With DFT-r2SCAN, we obtain for NiTe2Zr in Pmna a magnetization M of 0.00 μB per atom.
Calculations on the (041) surface plane of Cu4NiSr5 in Cmcm (NSP calculation) with DFT-r2SCAN yield a surface energy σ of 0.42 J m-2.
With r2SCAN+rVV10, we obtain for Tl2CdTe4 in I-4 a G of 13 GPa and a modulus of elasticity of 34 GPa.
Calculations on CaMg4O5 in R-3m with DFT-r2SCAN yield a K_0 of 152 GPa.
With RPBE, we obtain for InSnI4 in P1 (compare: mixture) a V_RPBE of 68.89 A^3/atom and a ΔE_f (RPBE) of -0.549 eV/atom.
Calculations on the (01-13) surface of CsSc2SbTe2 in P-3m1 with DFT-r2SCAN yield a surface energy σ of 0.34 J m-2.
Calculations on BaLa2O4 in R3m with DFT-HSE06 yield a calculated band gap of 4.54 eV.
Calculations on the (10-10) surface plane of GaPt in P63/mmc with DFT-r2SCAN yield a DFT-r2SCAN adsorption energy of atomic hydrogen of -0.24 eV, a DFT-r2SCAN adsorption energy of atomic sulfur of 0.01 eV and an E_ads(H) − E_ads(S) (r2SCAN) of -0.25 eV.